[ωB97M-V//ωB97X-D3(BJ)] reactant complex of the gas-phase reaction MoO2Br2 + Si(OH)3(Si(OH)3) → Mo(OSi(OH)3)2Br2, singlet; second reactant: a molecular model of an oxygen vacancy, which is an Si-Si bond; surface modeled: silica (remark: not checked against measurements): H − H(separated reactants) at 298 K = -45.1 kJ/mol